Computed values

Na2CoGa2O6 (C2/m) by HSE06 hybrid DFT → largest absolute integrated magnetization in any Co atomic sphere 1.07 μB
Mn4(C2O4)(PO4)2·2H2O (P2_1/c) by HSE06 hybrid DFT → largest absolute integrated magnetization in any Mn atomic sphere 4.23 μB
CsBa(O2)2 (I4_1/amd) by HSE06 hybrid DFT → largest absolute integrated magnetization in any O atomic sphere 0.18 μB
KFe2O4(O2) (P-1) by HSE06 hybrid DFT → largest absolute integrated magnetization in any Fe atomic sphere 3.16 μB, largest absolute integrated magnetization in any O atomic sphere 0.53 μB